r2SCAN on r2SCAN+rVV10 geometries run on bare Ru(0001) surface, surface Ru atom (bonded to 9 Ru, and to O of the adsorbate; level with the adsorbate-free surface's top heavy atom; one of 3 alike) beside intact adsorbed Ru(acac)3, surface concentration Γ = 0.63 nm⁻² (remark: partly dissociated, with a bond stretched by over 18%) finished: net Bader charge of the ruthenium atom in the ground state = 0.24 e, final-state Bader charge of Ru, including the core-hole charge = -0.07 e, peak-to-peak variation of the initial-state ruthenium 3d5/2 shift among like atoms = 0.19 eV